Within r²SCAN, a Ga atom (bonded to 4 O; 3.87 Å from the defect) at an O vacancy with one H 2.1 Å away (charge -1; as H on metal; the missing O was bonded to 3 Ga; the metals nearest to the vacant site are Ga at 1.5 Å, Ga at 1.6 Å, Ga at 2.1 Å, Ga at 3.2 Å and Zn at 3.3 Å) in amorphous Ga-Zn-O with Ga:Zn = 5:1 (remark: not checked against measurements; a learned potential made the glass; metals trap two of the electrons; without the cell's charged background, about 0.2 eV higher per unit of positive charge; with the core hole its sign may differ) is found to have an initial-state Ga 1s binding energy relative to the average for gallium in the defect-free film of 0.15 eV and an initial-state gallium 1s core-electron binding energy minus that of the same atom without the defect of -0.20 eV.
Within r²SCAN, a Ga atom (neighbours O at 1.82, 1.85, 1.90 and 1.90 Å; nearest metal Ga at 3.11 Å; 2.47 Å from the defect) at interstitial H (charge +1; as a hydroxyl; nearest metals Ga at 2.3 Å, Ga at 2.5 Å, Ga at 2.6 Å, Ga at 3.0 Å and Ga at 3.2 Å) in amorphous In-Ga-O with In:Ga = 1:5 (remark: not checked against measurements; a learned potential made the glass; without the cell's charged background, about 0.2 eV higher per unit of positive charge; with the core hole its sign may differ) is found to have an initial-state Ga 1s binding energy relative to the average for gallium in the defect-free film of 0.27 eV and an initial-state gallium 1s core-electron binding energy minus that of the same atom without the defect of 0.77 eV.